Sc/1H-TaS2 free-standing monolayer with one S2 double vacancy, both S atoms of a column removed (one Sc atom) / rev-vdW-DF2 (remark: the same calculation in r2SCAN+rVV10 missed its lab check) / E_b at the lowest-energy site, relative to the free atom (positive = bound): 5.96 eV / energy of the transition state for crossing the sheet, with the free atom as zero: -3.15 eV / energy relative to bulk Sc at its deepest site: -1.84 eV / ΔE_TS for passing through the sheet (ref. bulk Sc): 0.97 eV / energy at the global minimum site vs. adatom on the pristine sheet: 0.45 eV / E_TS for penetration vs. adatom on the pristine sheet: 3.26 eV
gas-phase dissociation TaCl5(NHMe2)⁻ → TaCl4(NHMe2)⁻ + Cl / ωB97M-V//ωB97X-D3(BJ) (remark: not checked against measurements) / energy of dissociation at 0 K: 4.42 eV
aqueous species Zn(NH3)3(OH)⁺, tetrahedral, singlet / ωB97M-V/SMD//B3LYP-D4 with no outer waters / highest occupied MO energy: -10.095 eV / LUMO energy level (E_LUMO, potentially a diffuse state): 0.707 eV / solvation energy from a continuum solvent model: -328.8 kJ/mol / dipole moment μ about the centre of mass: 10.76 D
defective SrHfO3 in the perovskite structure with 1 O vacancy and 1 Hf-site Sr per 8 f.u., lowest arrangement found, stress-free, space group P1, pseudocubic axes a ≤ b ≤ c, single domain at 0 K and fixed strain / GGA-PBEsol (remark: the same calculation in r2SCAN+rVV10 missed its lab check) / static relative permittivity ε_r (lowest principal value): 26.7 / median eigenvalue of the static permittivity tensor ε_s: 29.4 / largest eigenvalue of the static dielectric tensor: 31.7
bixbyite In2O3 (space group Ia-3), iron incorporated on the indium sublattice (FeIn), on the 8a site with 6 O neighbours at a mean 2.18 Å / HSE (remark: this charge state isn't settled) / nearest-neighbour Fe–O distance, charge state +2: 1.91 angstrom / Fe off-site displacement, q = +2: 0.00 angstrom / nearest-neighbour Fe–O distance, charge state +1: 1.89 angstrom / Fe off-site displacement, q = +1: 0.00 angstrom / nearest-neighbour Fe–O distance, charge state 0: 2.08 angstrom / Fe off-site displacement, q = 0: 0.00 angstrom
GaN, fluorine–vacancy complex (FN–VGa), charge 0, spin 1/2, about C1 symmetry, nucleus: Ga with 4 N at 1.94 to 1.95 Å, 4.74 Å from the atom with the most spin / HSE (remark: rough, as it's sensitive to the k-mesh; the isotropic part lacks core polarization) / A_iso(⁶⁹Ga): 6.35 MHz / b(⁶⁹Ga) (axial hf term, A∥ = a + 2b): 1.72 MHz
diamond cubic Si (space group Fd-3m), Au on Si's site next to interstitial H, charge 0, spin 1, about Cs symmetry, nucleus: Au with 1 H at 1.71 Å and 4 Si at 2.36 to 2.55 Å, part of the defect and with the most spin / r2SCAN on HSE06 geometries (remark: the ground state is unsure) / net spin within the atom's Voronoi cell: 0.290 electrons
gas-phase dissociative ionization e⁻ + WOCl4(OMe2) → WOCl4 + Me2O⁺ + 2 e⁻ / PBE0-D3(BJ)//ωB97X-D3(BJ) (remark: not checked against measurements) / 0 K thermochemical threshold energy: 10.23 eV
porous organosilicate glass (SiCOH) with two methyl groups to three Si (modelled as Si27C18O45H54), one triplet O2 molecule, at one cell's bottleneck, centred 3 Å from the nearest atom of the undisturbed glass, closest contact O to H 2.84 Å, at the transition state / r2SCAN+rVV10 (remark: the glass is a bond-switching model; the search can miss sites where the gas takes an electron or reacts; a lower path may be missing; the top is approximate, as no saddle converged) / highest harmonic normal-mode frequency of the gas species with the glass network fixed: 1640 cm^-1 / guest harm. vib. freq. (2nd highest, glass fixed): 50 cm^-1 / 3rd highest guest harmonic frequency in the frozen-host approximation: 40 cm^-1
the gas-phase dissociative electron attachment e⁻ + BF2Br → BFBr + F⁻ / B2GP-PLYP-D3(BJ)//ωB97X-D3(BJ) (remark: not checked against measurements) / 0 K thermochemical threshold energy: 3.76 eV
Al3Nb (space group I4/mmm), Al on Nb's site, D022 structure / r2SCAN + dilute-defect thermodynamics with r2SCAN vibrations (remark: not checked against measurements) / base-10 logarithm of the equilibrium number of defects per lattice site at 400 °C in the stoichiometric compound: -19.8 / lg c_d at thermal equilibrium, 400 °C, +0.2 at.% Al off stoichiometry, c_d per lattice site: -5.4 / lg c_d at thermal equilibrium, 400 °C, +0.2 at.% Nb off stoichiometry, c_d per lattice site: -30.6
surface reaction RhCl3(ads) + H(ads) → RhCl2(ads) + HCl(ads) on Rh(111) / optB88-vdW//rev-vdW-DF2 (remark: this method puts whole depositions too far uphill) / surface reaction energy ΔE, each adsorbate in its own cell: 1.18 eV
(0001)-oriented α-Al2O3 with its surface hydroxylated to 15.3 bridging OH per nm², B atom (bonded to 3 Cl, and to O of the surface) of intact adsorbed BCl3, coverage 0.73 per nm² / r2SCAN on r2SCAN+rVV10 geometries (remark: a bond of the surface opens) / ground-state partial charge on B from Bader analysis: 2.13 e / atoms-in-molecules (AIM) charge on B with the core vacancy present and its charge counted: 0.95 e / core-hole-induced increase in the adsorbate's Bader electron count (overestimates CT): 0.44
amorphous InGaZnO4, metal with a share of the trapped electrons at an O vacancy (charge 0) / r2SCAN ΔSCF (remark: not checked against measurements; a learned potential made the glass; some sites may ionize in a larger cell; some sites include a lasting rearrangement of the glass) / mean shift in Zn 2p core-electron binding energy (ΔCEBE) across the 17 sites whose first coordination shell is 3 O, measured from the Zn average in the defect-free film: 0.01 eV / mean shift in Zn 2p core-electron binding energy (ΔCEBE) across the 3 sites whose first coordination shell is 4 O, measured from the Zn average in the defect-free film: -0.31 eV
Ti single atom on suspended monolayer h-BN with a single V_N defect, where it lands from above / r2SCAN+rVV10 (remark: this method missed its lab check) / z − z_mid, with z_mid the mid-plane of the sheet: 1.80 angstrom
CO adsorbed on the Mo(110) surface precovered with 8.9 × 10^14 C atoms/cm², 1.12 nm² cell / optB88-vdW//rev-vdW-DF2 (remark: the same calculation in rev-vdW-DF2 missed its lab check on clean surfaces; the surface itself rearranges; the layer rearranges into a higher form than its reference, and a lower one may exist; the layer has a lower arrangement that the search missed; may include a further rebuilding of the surface) / E_ads (negative if bound): -2.23 eV / E_ads − E_ads(clean surface), positive if weaker: -0.32 eV